InSbTe$_3$, two-dimensional (2D) nanosheet
functional: PET-MAD-S 1.6 (machine-learned potential)
heat of formation: -0.3 eV per atom

BiAsSe$_4$ in I4$_1$/a, tetragonal
functional: GGA-PBE
heat of formation: 0.0 eV per atom

NbW$_3$S$_8$ in Pmm2, orthorhombic
functional: PET-OMAD-S (machine-learned potential)
remark: doubtful: it includes the strain energy of another functional's geometry
heat of formation: -1.0 eV per atom

ordered CdSe$_{0.5}$Te$_{0.5}$ in R-3m, rhombohedral
functional: GGA-PBE
heat of formation: -0.4 eV per atom

WTiSe$_2$Te$_2$ in P3m1, trigonal
functional: PBE+D3(BJ)
heat of formation: -0.5 eV per atom

Li$_6$BiAsO$_8$ in P2, monoclinic
functional: SevenNet-l3i5 (machine-learned potential)
heat of formation: -1.7 eV per atom

FeRhC in Pnma
functional: GGA-PBE
heat of formation: 0.3 eV per atom

Li16Ta2P8O in R-3
functional: MACE-MPA-0 (machine-learned potential)
heat of formation: -0.8 eV per atom